Calculated properties

Na6GaAlF12 (R-3m) by PET-MAD-S 1.6 (machine-learned potential) -> formation energy from the elements -3.2 eV atom⁻¹